Computed values

| Compound | Space group | Case | Functional | Remark | Surface energy [J/m2] |
|---|---|---|---|---|---|
| CaCoSi₂ | P2₁/m, #11 | (1 0 1) slab, no spin | DFT-r2SCAN | - | 1.24 |
| cubic Na₂WO₄ | - | (1 0 0) slab, another cut | DFT-r2SCAN | may be polar | 1.40 |
| LuPa₃N₄ | P4/nmm, #129 | (1 1 0) slab | DFT-r2SCAN | - | 1.71 |
| Li3Ti3V5Co8Si8 | Pmm2 | (121) surface, no spin | DFT-r2SCAN | may be polar | 2.54 |
| Mg₁₀Ni₃O₁₆ | Cm, #8 | (1 1 1) slab, no spin | DFT-r2SCAN | may be polar | 1.28 |
| InGa₅(OH)₆F₁₂ | P3̄, #147 | (112̄0) slab | DFT-r2SCAN | - | 0.71 |
| Mg₄Sn₁₁Te₁₆ | P4/mmm, #123 | (0 0 1) slab | r2SCAN+rVV10 | - | 0.33 |
| Tl₂Mg₇Zn₁₅Te₂₄ | P1, #1 | (0 0 1) slab | DFT-r2SCAN | - | 0.28 |